## Cu2ZnGeTe4 (I-42m), +1% biaxial strain in the (110) plane, other dimensions held
vdW-DF-cx results
energy relative to the unstrained cell: 2.273 meV/atom
mean in-plane stress, positive in tension: 1.261 GPa

## Cd2 Hg2 S1 Te3 (P3m1), under biaxial strain of -1% in the (0001) plane
DFT-PBEsol results
energy relative to the unstrained cell: 1.495 meV/atom
mean in-plane stress, positive in tension: -0.755 GPa

## Ba2 La1 Nb1 O6 (C2/m), uniaxial strain ∥ [010]: -1.5%
DFT-r2SCAN results
energy relative to the unstrained cell: 1.804 meV/atom
uniaxial stress, positive in tension: -2.222 GPa

## O4 Rb3 Tc1 (I-42m), uniaxial strain ∥ [100]: +2%
DFT-r2SCAN results
energy relative to the unstrained cell: 1.242 meV/atom
uniaxial stress, positive in tension: 0.988 GPa

## Al1 Pt1 Zr1 (P-62m), uniaxial ε_[1-100] = -3%, ε⊥ = 0
CHGNet 0.3.0 (machine-learned potential) results
energy relative to the unstrained cell: 8.280 meV/atom
uniaxial stress, positive in tension: -5.332 GPa

## Ni1 Si2 Ti1 V2 (R-3m), under biaxial strain of -3% in the (0001) plane
PET-OMat-S (machine-learned potential) results
energy relative to the unstrained cell: 13.07 meV/atom
mean in-plane stress, positive in tension: -4.709 GPa

## PdPbI6 (R-3m), +0.75% biaxial strain in the (0001) plane
PET-MAD-S 1.6 (machine-learned potential) results
energy relative to the unstrained cell: 0.274 meV/atom
mean in-plane stress, positive in tension: 0.141 GPa

## Bi2 K1 O6 Ru1 (R3), under biaxial strain of -3.6% in the (0001) plane
GAM results
remark: doubtful
energy relative to the unstrained cell: 10.97 meV/atom
mean in-plane stress, positive in tension: -3.897 GPa

## Ta5 Ti2 (R-3m), uniaxial strain ∥ [11-20]: -1%
EAM (force field) results
energy relative to the unstrained cell: 0.893 meV/atom
uniaxial stress, positive in tension: -1.617 GPa

## α-PbO₂ (Pbcn), uniaxial ε_[001] = +1.6%, ε⊥ = 0
PET-OMAD-S (machine-learned potential) results
energy relative to the unstrained cell: 1.855 meV/atom
uniaxial stress, positive in tension: 2.654 GPa

## Ba2 Ga1 Nb1 O6 (P4/mmm), uniaxial strain ∥ [100]: -0.8%
MACE-MPA-0 (machine-learned potential) results
energy relative to the unstrained cell: 0.585 meV/atom
uniaxial stress, positive in tension: -1.702 GPa

## Ba1 O6 Rh1 S1 (P312), sheared by +0.75% between the [0001] and [11-20] axes
PET-OMat-S (machine-learned potential) results
energy relative to the unstrained cell: 0.051 meV/atom
shear stress: 0.204 GPa